Calculated properties

We ran PBE on the (112̄0) face of ordered W₀.₅Mo₀.₅N (P3m1) (4.4 Å thick) and found that its density of states N(E) averaged over approximately EF ± 0.2 eV is 0.415 states/eV per atom.
We ran PBEsol on YMn2GeC (Cmcm) and found that its density of states N(E) averaged over approximately EF ± 0.2 eV is 0.585 states/eV per atom, its spin polarisation near the Fermi level is -1.60 %, its Voigt–Reuss–Hill shear modulus is 81.20 GPa, its Hill-averaged Young's modulus is 207.8 GPa and its highest spin moment of any atom is 1.158 Bohr magnetons.
When AgCuS₂ (P2₁/c) is calculated with PBE, the density of states N(E) averaged over approximately EF ± 0.2 eV is 0.393 states/eV per atom.
We ran r2SCAN on the (010) face of Ca₂Cu (Pnma) (6.2 Å thick) and found that its density of states N(E) averaged over approximately EF ± 0.2 eV is 0.587 states/eV per atom.
When the (100) face of NbWGe₂Si₂ (C2/m) (12.2 Å thick) is calculated with r2SCAN, the density of states N(E) averaged over approximately EF ± 0.2 eV is 0.497 states/eV per atom.
When AuCu2Sn (Cmcm) is calculated with AM05, the density of states N(E) averaged over approximately EF ± 0.2 eV is 0.272 states/eV per atom.
When the (001) face of eta-AuSn₄ (Ccce) (9.7 Å thick) is calculated with r2SCAN, the density of states N(E) averaged over approximately EF ± 0.2 eV is 0.407 states/eV per atom.
In experiments on Fe0.5Ni0.5 (alloy, Fm-3m), the ordered moment is 2.6 μB (for Fe, neutron diffraction and magnetometry). When tetrataenite (NiFe) is calculated with PBEsol, the density of states N(E) averaged over approximately EF ± 0.2 eV is 0.621 states/eV per atom, the avg. Fermi velocity vF is 4.495 10⁵ m/s, the spin polarisation near the Fermi level is -35.21 % and the highest spin moment of any atom is 2.564 Bohr magnetons.
When a (110)-cut slab of rhodium aluminide (RhAl) (approx. thickness 8 Å, Zr instead of the outermost Al) is calculated with LDA, the density of states N(E) averaged over approximately EF ± 0.2 eV is 0.667 states/eV per atom.
We ran r2SCAN on niobium disulphide (NbS₂) (P6₃mc) and found that its density of states N(E) averaged over approximately EF ± 0.2 eV is 0.539 states/eV per atom.
When the (110) face of fcc elemental silver (5.7 Å thick) is calculated with SCC-DFTB (tight binding), the density of states N(E) averaged over approximately EF ± 0.2 eV is 0.271 states/eV per atom.
When the (110) face of ThSi2-type barium digermanide (8.4 Å thick) is calculated with PBEsol, the density of states N(E) averaged over approximately EF ± 0.2 eV is 0.428 states/eV per atom.
When Au (Im-3m) is calculated with optB88-vdW (remark: doubtful), the density of states N(E) averaged over approximately EF ± 0.2 eV is 0.285 states/eV per atom.
We ran PW91 on the (010) face of NiCu₂ (Immm) (8.8 Å thick) (remark: doubtful) and found that its density of states N(E) averaged over approximately EF ± 0.2 eV is 0.751 states/eV per atom.
When the (11-20) surface of WSiC2 (P63mc) (7.8 Å film) is calculated with PBE, the density of states N(E) averaged over approximately EF ± 0.2 eV is 0.297 states/eV per atom.
When the (110) face of B2 VFe (12.0 Å thick) is calculated with r²SCAN+rVV10 (remark: doubtful), the density of states N(E) averaged over approximately EF ± 0.2 eV is 0.892 states/eV per atom, the spin polarisation near the Fermi level is 15.17 % and the highest spin moment of any atom is 2.001 Bohr magnetons.